Calculated properties

Q: What does HSE06 give for the (110) surface of Sr6Pt(CN2)2N3 in P21212 (ending in Sr over N, Sr, N and 2 N, from the bulk band edges)?
A: The IP is 2.5 eV.

Q: What does r2SCAN give for the (0 0 1) facet of Y3LaO6 in C2 (terminated by LaO2 over YO, from the bulk band edges)?
A: The IP is 4.9 eV.

Q: What does HSE06 give for the (0 0 1) facet of beta-cryolite (AlNa3F6) in Immm (terminated by NaF over NaAlF4, from the bulk band edges)?
A: The IP is 9.0 eV.

Task: estimate the r2SCAN+U result for the (110) surface of double perovskite Ba2NiMoO6 in Fm-3m (ending in 2 O over Ba2NiMoO2, from the bulk band edges).
Answer: IP 6.3 eV

Q: What does r2SCAN give for the (01-12) surface of MgIrF6 in R-3 (ending in half a plane of F over 2 F and MgIr, from the bulk band edges)?
A: The IP is 7.6 eV.

Task: estimate the r2SCAN result for the (10-10) facet of SnCuEr3S7 in P6_3 (terminated by S over S and Er, from the bulk band edges) (remark: 4f levels left out).
Answer: IP 5.8 eV

Task: estimate the HSE06 result for the (1 1 1) facet of Cr5AlSe8 in F-43m (terminated by half a layer of Cr over Al, from the bulk band edges).
Answer: IP 5.2 eV

Q: What does r2SCAN+U give for the (10-10) surface of Ca3Fe3SbSi2O14 in P321 (ending in O over Ca, from the bulk band edges)?
A: The IP is 7.7 eV.

Q: What does HSE06 give for the (1 1 -1) facet of Ta2K3S11 in C2/c (terminated by KS over KS and S, from the bulk band edges)?
A: The IP is 5.2 eV.

Task: estimate the r2SCAN result for the (0 1 0) facet of Ho2ZnS2O14Te2 in P-1 (terminated by O over O and OTe, from the bulk band edges) (remark: 4f levels left out).
Answer: IP 7.5 eV

Task: estimate the r2SCAN+U result for the (10-10) facet of Mn4B2S6O25 in P-3 (terminated by O over O, from the bulk band edges).
Answer: IP 7.8 eV

Q: What does r2SCAN+U give for the (1 -1 0) facet of MoYBa2O6 in P-1 (terminated by O over 2 Ba, from the bulk band edges)?
A: The IP is 2.4 eV.